Simulation summary

formula	symmetry	theory	remark	energy of mixing from Ag and Pd in the Fm-3m structure [meV/atom]
L10 AgPd	P4/mmm	PBE	doubtful: it includes the strain energy of another functional's geometry	-39.75